Within GGA-PBEsol, BaYSb (P4/nmm) is found to have a bulk elastic modulus of 31 GPa.